Simulation summary

Within r²SCAN+rVV10, rs-GaN doped with 6.25 cat.% Be and compensated by V_N on 2.08% of the N sites (relaxed lattice parameters and positions (zero stress), one Ga45Be3N47 SQS, no configurational averaging) (remark: the same calculation in HSE06 missed its lab check) is found to have a calculated bandgap (counting any defect levels) of 1.34 eV.